First-principles data

When an antiparallel bilayer of CdI2-type ZnCl2 on GaS sliding from AbbA BaC to AbbA CbA stacking (sites lettered from the bottom, anions in capitals, strained to a common lattice) is calculated with r2SCAN+rVV10 (remark: not checked against measurements), the sliding barrier out of AbbA BaC stacking is 11.92 meV per unit cell, the sliding barrier per area (out of AbbA BaC stacking) is 1.087 meV/Å² and the energy barrier for interlayer sliding away from AbbA CbA stacking is 10.08 meV per unit cell.